Simulation summary

LDA predicts that B and Gd co-doped wurtzite AlN (16.7% and 16.7% of cation sites, respectively) (zero pressure, one Al₃₂B₈Gd₈N₄₈ SQS, single-domain state) (remark: not checked against measurements) has an elastic constant C11 of 244 GPa, an elastic constant C12 of 108 GPa, an elastic constant C13 of 116 GPa, an elastic constant C33 of 289 GPa and an elastic constant C44 of 89 GPa.